First-principles data

Li₂SrI₄ in C2/m (constrained to the Li₂CaI₄ lattice) was studied in LC-ωPBE, where its computed band gap equals 9.8 eV.

ZnSiPSb in Cc (+0.75% (001) biaxial strain) was studied in PBEsol, where its computed band gap equals 0.7 eV.